Crystal; Space group; Theory; Remark; Mixing energy relative to GeTe and GeSe in the R3m structure [meV per atom]
monoclinic ordered GeTe₀.₅Se₀.₅; Pm; RPA@r²SCAN; doubtful: it includes the strain energy of another functional's geometry; 16.56